GaN (P63mc) with Se on 2.78% of the N sites (1.2×10²¹ cm⁻³), periodic array of neutral dopants, at the undoped r2SCAN lattice, no spin-orbit coupling
functional: DFT (r2SCAN)
remark: the same calculation in HSE06 missed its lab check
Fermi level above the valence band edge: 3.617 eV
rise of the absorption edge: 1.479 eV
optical effective mass of the electrons: 0.469 m_e
unscreened plasma energy: 1.89 eV

Sb-doped Ge (Fd-3m, 3.12 at.% substitutional Sb, 1.4×10²¹ cm⁻³), periodic array of neutral dopants, at the undoped r2SCAN lattice, no spin-orbit coupling, conduction band edge taken at L
functional: TASK on r2SCAN geometries
remark: the same calculation in HSE06 missed its lab check; the sampled k-points may miss some valleys
Fermi level above the valence band edge: 1.311 eV
rise of the absorption edge: 0.655 eV
optical effective mass of the electrons: 0.194 m_e
unscreened plasma energy: 3.11 eV

heavily hafnium-doped In2O3 (Ia-3) with 6.25% indium-site substitution (1.9×10²¹ cm⁻³), periodic array of neutral dopants, site beside 6 O, at the undoped r2SCAN lattice, site symmetry 2, no spin-orbit coupling
functional: DFT (r2SCAN)
remark: the same calculation in HSE06 missed its lab check; another form is close in energy, and other methods may prefer it
Fermi level above the valence band edge: 3.415 eV
rise of the absorption edge: 1.792 eV
optical effective mass of the electrons: 0.481 m_e
unscreened plasma energy: 2.34 eV

heavily tin-doped β-Ga2O3 (C2/m) with dopants occupying 4.17% of the gallium sites (1.6×10²¹ atoms/cm³), periodic array of neutral dopants, site beside 6 O, at the undoped r2SCAN lattice, site symmetry m, no spin-orbit coupling
functional: DFT (r2SCAN)
remark: the same calculation in HSE06 missed its lab check; the Fermi level is uncertain
Fermi level above the valence band edge: 4.223 eV
rise of the absorption edge: 1.272 eV

4H-SiC (P63mc) with As on 0.781% of the Si sites (3.8×10²⁰ cm⁻³), periodic array of neutral dopants, site beside 4 C (quasi-cubic), at the undoped r2SCAN lattice, site symmetry 3m, no spin-orbit coupling
functional: LAK on r2SCAN geometries
remark: the same calculation in HSE06 missed its lab check; another form is close in energy, and other methods may prefer it; the Fermi level is uncertain
Fermi level above the valence band edge: 3.176 eV

P42/mnm SnO2 containing 5.7×10²⁰ Mo atoms/cm³ in place of 2.08% of the Sn atoms, periodic array of neutral dopants, at the undoped r2SCAN lattice, no spin-orbit coupling
functional: DFT (r2SCAN)
remark: the same calculation in HSE06 missed its lab check; dopant states pin the Fermi level, so the carrier count is an estimate
Fermi level above the valence band edge: 2.183 eV
rise of the absorption edge: 0.437 eV

4H-SiC (P63mc) with N on 2.78% of the C sites (1.3×10²¹ cm⁻³), periodic array of neutral dopants, site beside 4 Si (hexagonal), at the undoped r2SCAN lattice, site symmetry 3m, no spin-orbit coupling
functional: TASK on r2SCAN geometries
remark: the same calculation in HSE06 missed its lab check; another form is close in energy, and other methods may prefer it
Fermi level above the valence band edge: 3.331 eV
optical effective mass of the electrons: 0.445 m_e
unscreened plasma energy: 2.04 eV

tungsten-doped SnO2 (space group P42/mnm) with 6.25% of the tin substituted (1.7×10²¹ dopant atoms/cm³), periodic array of neutral dopants, at the undoped r2SCAN lattice, no spin-orbit coupling
functional: LAK on r2SCAN geometries
remark: the same calculation in HSE06 missed its lab check; dopant states pin the Fermi level, so the carrier count is an estimate
Fermi level above the valence band edge: 3.179 eV
rise of the absorption edge: 1.116 eV
optical effective mass of the electrons: 0.367 m_e
unscreened plasma energy: 1.48 eV

P-substituted 4H-SiC (P63mc, 2.78% of Si atoms replaced, dopant density 1.3×10²¹ cm⁻³), periodic array of neutral dopants, site beside 4 C (quasi-cubic), at the undoped r2SCAN lattice, site symmetry 3m, no spin-orbit coupling
functional: LAK on r2SCAN geometries
remark: the same calculation in HSE06 missed its lab check; another form is close in energy, and other methods may prefer it; the Fermi level is uncertain
Fermi level above the valence band edge: 3.324 eV

P-substituted 3C-SiC (F-43m) at a doping level of 3.0×10²¹ atoms/cm³ (6.25% of Si lattice positions), periodic array of neutral dopants, at the undoped r2SCAN lattice, no spin-orbit coupling
functional: TASK on r2SCAN geometries
remark: the same calculation in HSE06 missed its lab check
Fermi level above the valence band edge: 2.932 eV
optical effective mass of the electrons: 0.395 m_e
unscreened plasma energy: 3.25 eV